Computed values

crystal & space group & system & method & result \\
\hline
CaSn$_{4}$Se$_{5}$ & R-3m, rhombohedral & sheared by +1.2% between the [0001] and [11-20] axes & BEEF-vdW & total energy per atom referenced to zero strain 0.491 meV/atom; stress in shear 0.449 GPa \\
La$_{2}$Ni$_{4}$CoSi$_{3}$ & P-4m2, tetragonal & sheared by +3.6% between the [100] and [001] axes & r2SCAN & net spin moment 0.23 μB per atom \\
AuRhSe$_{2}$ & P6$_{3}$/mmc, hexagonal & - & mBEEF & volume 21.9 Å³ per atom \\
NaAlSiSe4 & I-4 & - & PBEsol & E$_{f}$ -0.74 eV/atom \\